C dangling bond back-bonded to three Si atoms near the SiO2/4H-SiC(1-100) interface, interface 1, depth 0.4 Å on the 4H-SiC side / hybrid DFT (HSE06) (remark: one site in one model; this method failed its lab check) / effective correlation energy U (charge 0) 2.13 eV
(O2)_i in amorphous In–Ga–Zn–O (In:Ga:Zn = 2:3:1), at the edge of a void, where it stays an S = 1 O2 molecule at net charge 0, neither O attached to a metal atom / HISS (remark: a learned potential made the glass; not checked against measurements, and a related check on crystals missed; one site in one model) / effective correlation energy U -0.07 eV
low-density amorphous InGaZnO4 (5.24 g/cm³) with one O atom replaced by N, site-averaged / hybrid DFT (HSE06) (remark: a learned potential made the glass; not checked against measurements, and a related check on crystals missed; a single hole may be bound too weakly) / effective correlation energy U 0.48 eV
N on O's site in amorphous In-Ga oxide (In:Ga = 3:1), at an O site originally bonded to Ga at 1.91 Å, In at 2.20 Å, In at 2.21 Å, In at 2.33 Å / DFT (r2SCAN) (remark: a learned potential made the glass; not checked against measurements, and a related check on crystals missed; a single hole may be bound too weakly; one site in one model) / effective correlation energy U -0.68 eV
amorphous indium gallium zinc oxide (In:Ga:Zn = 3:1:2 in atomic ratio) with interstitial oxygen, at a site where it rests at charge 0 as a peroxide ion, with O bonded to Ga at 1.95 Å, Zn at 2.38 Å, and O bonded to Zn at 1.98 Å, In at 2.40 Å, In at 2.50 Å / DD-PBE0 (remark: a learned potential made the glass; not checked against measurements, and a related check on crystals missed; a single hole may be bound too weakly; one site in one model; includes a lasting rearrangement of the glass) / effective correlation energy U -0.84 eV
O vacancy near the interface of m-HfO2(001) on a-SiO2, interface 2, depth 3.5 Å into a-SiO2, 2 silicon neighbors / hybrid DFT (HSE06) (remark: one site in one model; includes a wider rearrangement of the stack; this method missed its lab check) / effective correlation energy U (charge +1) -1.82 eV
O-site N in amorphous Ga-Zn mixed oxide ([Ga]:[Zn] = 2:1), 3-fold O site, pre-defect bonds to Ga of 1.85/1.90/1.90 Å / DD-PBE0 (remark: a learned potential made the glass; not checked against measurements, and a related check on crystals missed; a single hole may be bound too weakly; one site in one model) / effective correlation energy U -0.43 eV
single O2 molecule in an interstitial position in amorphous 1:5 In-Zn oxide, at a site beside a void where it rests at charge 0 as a triplet O2 molecule, with O bonded to Zn at 2.35 Å, Zn at 2.46 Å, and O bonded to Zn at 2.43 Å / HSE06 (relaxed in HSE06) (remark: a learned potential made the glass; not checked against measurements, and a related check on crystals missed; one site in one model) / effective correlation energy U 0.17 eV
a Si vacancy near the interface of pseudomorphic Si0.75Ge0.25 on Si(001), 4.8 Å into the Si from interface 1, at a site bonded to 4 Si / hybrid DFT (HSE06) (remark: one site in one model; this method missed its lab check) / effective correlation energy U (charge +1) 0.08 eV / effective correlation energy U (charge 0) 0.57 eV / effective correlation energy U (charge -1) 0.14 eV
substitutional nitrogen impurity (N_O) in amorphous In-Ga-Zn-O of composition In:Ga:Zn = 3:2:1, O site with d(O–Ga) = 1.84 Å and d(O–In) = 2.08, 2.11 Å in the defect-free cell / DFT (r2SCAN) (remark: a learned potential made the glass; not checked against measurements, and a related check on crystals missed; a single hole may be bound too weakly; one site in one model) / effective correlation energy U 0.52 eV
amorphous indium gallium zinc oxide (In:Ga:Zn = 1:4:1 in atomic ratio) with interstitial oxygen, site forming a peroxide O–O dimer in charge state 0, first O bound to In (2.19 Å) and In (2.19 Å), second to Ga (1.87 Å) and In (2.27 Å) / HSE06 (relaxed in HSE06) (remark: a learned potential made the glass; not checked against measurements, and a related check on crystals missed; one site in one model; includes a lasting rearrangement of the glass; a lower form of another sort isn't counted) / effective correlation energy U -0.75 eV
oxygen interstitial close to the amorphous HfO2/amorphous InGaZn4O7 interface, 3.3 Å into the amorphous InGaZn4O7 from interface 1, bonded to 1 O + 2 Zn at charge 0, bonded to 1 Hf + 3 Zn at charge -2 / hybrid DFT (HSE06) (remark: one site in one model; includes a wider rearrangement of the stack; the defect moves or rebonds away from this site; not converged with the cell's size; its depth differs with its charge; this method missed its lab check) / effective correlation energy U (charge -1) -0.55 eV
N on O's site in amorphous In-Ga-Zn oxide (In:Ga:Zn = 10:1:1), at an O site originally bonded to In at 2.01 Å, In at 2.12 Å, In at 2.14 Å / HISS (remark: a learned potential made the glass; not checked against measurements, and a related check on crystals missed; a single hole may be bound too weakly; one site in one model) / effective correlation energy U 0.57 eV
interstitial O in amorphous In-Zn oxide (In:Zn = 2:1), at a site where it rests at charge 0 as a peroxide ion, with O bonded to Zn at 1.96 Å, In at 2.20 Å, In at 2.56 Å, and O bonded to Zn at 2.03 Å, In at 2.23 Å / hybrid DFT (HSE06) (remark: a learned potential made the glass; not checked against measurements, and a related check on crystals missed; a single hole may be bound too weakly; one site in one model) / effective correlation energy U -0.40 eV
Ga DB backed by three N atoms near the interface of SiO2 with the polar faces of GaN, depth 0.7 Å in the GaN, Ga-polar (0001) face against SiO2, interface 1 / hybrid DFT (HSE06) (remark: one site in one model; this method failed its lab check on Si and SiC) / effective correlation energy U (charge 0) 0.76 eV
N on O's site in amorphous Ga-Zn oxide (Ga:Zn = 1:5), at an O site originally bonded to Zn at 1.89 Å, Zn at 1.94 Å, Zn at 1.96 Å, Zn at 2.19 Å / HSE06 (relaxed in HSE06) (remark: a learned potential made the glass; not checked against measurements, and a related check on crystals missed; one site in one model) / effective correlation energy U 0.00 eV
interstitial H in the SiO2/Si(111) interface region, 0.1 Å inside a-SiO2 from interface 2, Si coordination number 2 (q = +1) and 1 (q = -1) / hybrid DFT (HSE06) (remark: one site in one model; this method missed its lab check) / effective correlation energy U (charge 0) -0.08 eV
amorphous indium gallium zinc oxide (In:Ga:Zn = 1:2:1 in atomic ratio) with interstitial oxygen, at a site where it rests at charge 0 as a peroxide ion, with O bonded to Ga at 1.93 Å, Zn at 2.11 Å, and O bonded to Ga at 1.93 Å, In at 2.23 Å / DFT (r2SCAN) (remark: a learned potential made the glass; not checked against measurements, and a related check on crystals missed; a single hole may be bound too weakly; one site in one model) / effective correlation energy U 0.00 eV
Si vacancy defect near the (001) Si/Si4O5N2 interface, Si side of interface 2, 8.9 Å in, site bound to 4 Si / hybrid DFT (HSE06) (remark: one site in one model; a nearby site is lower; a lower state of another sort isn't counted; a broken-symmetry spin state; this method missed its lab check) / effective correlation energy U (charge +1) 0.14 eV / effective correlation energy U (charge 0) 0.64 eV
substitutional nitrogen impurity (N_O) in amorphous In-Ga-Zn-O of composition In:Ga:Zn = 2:2:1, O site originally coordinated by Ga (1.93 Å), two In (2.09 and 2.15 Å) and Zn (2.15 Å) / DFT (r2SCAN) (remark: a learned potential made the glass; not checked against measurements, and a related check on crystals missed; a single hole may be bound too weakly; one site in one model) / effective correlation energy U 0.46 eV
interstitial O near the interface of amorphous SiO2 on amorphous InGaZnO4, 2.9 Å into the amorphous InGaZnO4 from interface 2, bonded to 2 O + 1 Zn at charge +2, bonded to 1 In + 1 Si + 2 Zn at charge -2 / TASK (remark: one site in one model; includes a wider rearrangement of the stack; not converged with the cell's size; an unsure charge correction; its depth differs with its charge; the same calculation in HSE06 missed its lab check) / effective correlation energy U (charge -1) -0.47 eV
O_i in a-In-Zn-O (In:Zn = 1:3), at a site where it rests at charge 0 as a peroxide ion, with O bonded to Zn at 2.12 Å, In at 2.16 Å, and O bonded to Zn at 1.99 Å, Zn at 2.04 Å, Zn at 2.13 Å / DD-PBE0 (remark: a learned potential made the glass; not checked against measurements, and a related check on crystals missed; a single hole may be bound too weakly; one site in one model) / effective correlation energy U -0.52 eV
substitutional nitrogen impurity (N_O) in amorphous In-Ga-Zn-O of composition In:Ga:Zn = 5:1:6, O site, original bond lengths Zn–O 1.97 Å, In–O 2.05 Å, In–O 2.12 Å, Zn–O 2.33 Å / DFT (r2SCAN) (remark: a learned potential made the glass; not checked against measurements, and a related check on crystals missed; a single hole may be bound too weakly; one site in one model) / effective correlation energy U 0.06 eV
an O vacancy near the interface of SiO2 on Si0.75Ge0.25(001) strained to Si, 0.7 Å into the amorphous SiO2 from interface 2, at a site bonded to 2 Si / TASK (remark: one site in one model; the same calculation in HSE06 missed its lab check) / effective correlation energy U (charge +1) -1.76 eV